DFT results

With r²SCAN+U, we obtain for NiCr2GeO6 (R3) a number of electrons in occupied 4p states per Ge atom of 0.9, a DOS-weighted average of E − E_VBM over occupied Ge 4p states of -5.47 eV, a number of electrons in occupied 2p states per O atom of 5.0 and a DOS-weighted average of E − E_VBM over occupied O 2p states of -3.63 eV. Calculations on formic acid (CH2O2) (Pna2_1) with r²SCAN+rVV10 yield a number of electrons in occupied 2p states per C atom of 2.0, a DOS-weighted average of E − E_VBM over occupied C 2p states of -5.47 eV, a number of electrons in occupied 1s states per H atom of 0.6, a DOS-weighted average of E − E_VBM over occupied H 1s states of -6.17 eV, a number of electrons in occupied 2p states per O atom of 4.7 and a DOS-weighted average of E − E_VBM over occupied O 2p states of -3.20 eV. With r²SCAN, we obtain for orthorhombic BaMgAgAl2 (Imm2) a number of electrons in occupied 5p states per Ba atom of 6.0, a DOS-weighted average of E − E_F over occupied Ba 5p states of -13.58 eV, a number of electrons in occupied 4d states per Ag atom of 9.8, a DOS-weighted average of E − E_F over occupied Ag 4d states of -5.23 eV, a number of electrons in occupied 3p states per Al atom of 2.8 and a DOS-weighted average of E − E_F over occupied Al 3p states of -2.09 eV. Calculations on tetragonal NpNi2Si2 (I4/mmm) with r²SCAN yield a number of electrons in occupied 3p states per Si atom of 2.9 and a DOS-weighted average of E − E_F over occupied Si 3p states of -3.51 eV. Calculations on tetragonal Hf2MoSn (P4/mmm) with r²SCAN yield a number of electrons in occupied 5d states per Hf atom of 3.0, a DOS-weighted average of E − E_F over occupied Hf 5d states of -2.28 eV, a number of electrons in occupied 4d states per Mo atom of 5.4, a DOS-weighted average of E − E_F over occupied Mo 4d states of -1.91 eV, a number of electrons in occupied 5s states per Sn atom of 1.3 and a DOS-weighted average of E − E_F over occupied Sn 5s states of -8.54 eV. Calculations on rhombohedral Ce2Cu5Zn2 (R-3m) with r²SCAN yield a number of electrons in occupied 5d states per Ce atom of 2.8, a DOS-weighted average of E − E_F over occupied Ce 5d states of -2.21 eV, a number of electrons in occupied 4f states per Ce atom of 1.1, a DOS-weighted average of E − E_F over occupied Ce 4f states of -0.37 eV, a number of electrons in occupied 3d states per Cu atom of 9.7 and a DOS-weighted average of E − E_F over occupied Cu 3d states of -3.11 eV. Calculations on monoclinic Gd4OsCl4 (C2/c) with r²SCAN+rVV10 yield a number of electrons in occupied 3p states per Cl atom of 5.4 and a DOS-weighted average of E − E_VBM over occupied Cl 3p states of -6.24 eV. Calculations on monoclinic BaRh2BiSb (P2_1/m) with r²SCAN yield a number of electrons in occupied 5p states per Ba atom of 6.0, a DOS-weighted average of E − E_F over occupied Ba 5p states of -13.44 eV, a number of electrons in occupied 4d states per Rh atom of 8.6, a DOS-weighted average of E − E_F over occupied Rh 4d states of -2.15 eV, a number of electrons in occupied 6s states per Bi atom of 1.8 and a DOS-weighted average of E − E_F over occupied Bi 6s states of -11.17 eV. With r²SCAN+rVV10, we obtain for monoclinic SeS2 (selenium disulfide) (C2) a number of electrons in occupied 4p states per Se atom of 4.0, a DOS-weighted average of E − E_VBM over occupied Se 4p states of -3.00 eV, a number of electrons in occupied 3p states per S atom of 4.1 and a DOS-weighted average of E − E_VBM over occupied S 3p states of -3.47 eV. With r²SCAN, we obtain for SmNiIn (P-62m) a number of electrons in occupied 5d states per Sm atom of 2.3, a DOS-weighted average of E − E_F over occupied Sm 5d states of -2.06 eV, a number of electrons in occupied 3d states per Ni atom of 8.9, a DOS-weighted average of E − E_F over occupied Ni 3d states of -1.61 eV, a number of electrons in occupied 5s states per In atom of 1.1 and a DOS-weighted average of E − E_F over occupied In 5s states of -5.81 eV. With r²SCAN+rVV10, we obtain for monoclinic Rb3BiSc2Se6 (C2/m) a number of electrons in occupied 4p states per Se atom of 4.9 and a DOS-weighted average of E − E_VBM over occupied Se 4p states of -1.72 eV. With r²SCAN, we obtain for tetragonal Ca2PdCu3Ge4 (P-4m2) a number of electrons in occupied 4p states per Ge atom of 3.3 and a DOS-weighted average of E − E_F over occupied Ge 4p states of -3.11 eV. Calculations on LuAg3Cl6 (R-3) with r²SCAN+rVV10 yield a number of electrons in occupied 4d states per Ag atom of 9.9, a DOS-weighted average of E − E_VBM over occupied Ag 4d states of -1.60 eV, a number of electrons in occupied 5d states per Lu atom of 1.8, a number of electrons in occupied 4f states per Lu atom of 14, a DOS-weighted average of E − E_VBM over occupied Lu 4f states of -3.81 eV and a number of electrons in occupied 3p states per Cl atom of 5.5. With r²SCAN, we obtain for orthorhombic Y6NiRh (Pmc2_1) a number of electrons in occupied 4d states per Y atom of 2.0, a DOS-weighted average of E − E_F over occupied Y 4d states of -1.40 eV, a number of electrons in occupied 3d states per Ni atom of 8.9, a DOS-weighted average of E − E_F over occupied Ni 3d states of -2.02 eV, a number of electrons in occupied 4d states per Rh atom of 8.4 and a DOS-weighted average of E − E_F over occupied Rh 4d states of -2.68 eV. With r²SCAN, we obtain for tetragonal SrFeZnGa2 (P4/mmm) a number of electrons in occupied 3d states per Fe atom of 7.0, a DOS-weighted average of E − E_F over occupied Fe 3d states of -2.60 eV, a number of electrons in occupied 3d states per Zn atom of 10, a DOS-weighted average of E − E_F over occupied Zn 3d states of -7.37 eV, a number of electrons in occupied 4s states per Ga atom of 1.4 and a DOS-weighted average of E − E_F over occupied Ga 4s states of -6.40 eV. Calculations on monoclinic Ca2CoNpO6 (P2_1/c) with r²SCAN+U yield a number of electrons in occupied 2p states per O atom of 4.9 and a DOS-weighted average of E − E_VBM over occupied O 2p states of -2.62 eV. Calculations on cubic Ta3NiAl2N (Fd-3m) with r²SCAN yield a number of electrons in occupied 2p states per N atom of 4.0 and a DOS-weighted average of E − E_F over occupied N 2p states of -6.60 eV. With r²SCAN, we obtain for KTl3Be2F8 (P-3m1) a number of electrons in occupied 3p states per K atom of 6.0, a DOS-weighted average of E − E_VBM over occupied K 3p states of -10.55 eV, a number of electrons in occupied 6s states per Tl atom of 1.8, a DOS-weighted average of E − E_VBM over occupied Tl 6s states of -1.57 eV, a number of electrons in occupied 6p states per Tl atom of 0.4 and a DOS-weighted average of E − E_VBM over occupied Tl 6p states of -2.55 eV. Calculations on orthorhombic Pd8CuGa2 (Immm) with r²SCAN yield a number of electrons in occupied 4p states per Ga atom of 2.0 and a DOS-weighted average of E − E_F over occupied Ga 4p states of -3.76 eV. With r²SCAN, we obtain for tetragonal FrAm2Ta3O10 (P4/mmm) a number of electrons in occupied 2p states per O atom of 4.9 and a DOS-weighted average of E − E_F over occupied O 2p states of -5.58 eV. Calculations on orthorhombic YbBiGeO5 (Pbca) with r²SCAN yield a number of electrons in occupied 6p states per Bi atom of 1.4, a DOS-weighted average of E − E_VBM over occupied Bi 6p states of -3.35 eV, a number of electrons in occupied 4s states per Ge atom of 0.5, a DOS-weighted average of E − E_VBM over occupied Ge 4s states of -6.90 eV, a number of electrons in occupied 4p states per Ge atom of 1.0 and a DOS-weighted average of E − E_VBM over occupied Ge 4p states of -4.09 eV. Calculations on tetragonal Mg2AgGa5 (I4/mmm) with r²SCAN yield a number of electrons in occupied 4d states per Ag atom of 9.8, a DOS-weighted average of E − E_F over occupied Ag 4d states of -5.30 eV, a number of electrons in occupied 4s states per Ga atom of 1.4, a DOS-weighted average of E − E_F over occupied Ga 4s states of -5.74 eV, a number of electrons in occupied 4p states per Ga atom of 2.3 and a DOS-weighted average of E − E_F over occupied Ga 4p states of -3.66 eV. Calculations on monoclinic CsTlFe2Cl8 (C2/m) with r²SCAN+U+rVV10 yield a number of electrons in occupied 5p states per Cs atom of 6.0, a DOS-weighted average of E − E_VBM over occupied Cs 5p states of -6.11 eV, a number of electrons in occupied 6s states per Tl atom of 2.0, a DOS-weighted average of E − E_VBM over occupied Tl 6s states of -2.56 eV, a number of electrons in occupied 6p states per Tl atom of 0.7 and a number of electrons in occupied 3d states per Fe atom of 5.8. Calculations on orthorhombic LaWN3 (lanthanum tungsten nitride) (Pmc2_1) with r²SCAN yield a number of electrons in occupied 2p states per N atom of 4.0 and a DOS-weighted average of E − E_VBM over occupied N 2p states of -3.04 eV.